Calculations on grain boundary diffusion of Zn along the Σ5 (210)[001] symmetric tilt grain boundary in fcc Rh with r²SCAN (remark: this method missed its lab check) yield a substitutional zinc energy relative to the most stable zinc state there of 0.00 eV, a ΔE(Zn_Rh–V_Rh) vs. the lowest-energy Zn configuration there of 1.10 eV and an energy of interstitial or interstitialcy Zn above the most favourable Zn configuration there of 0.55 eV.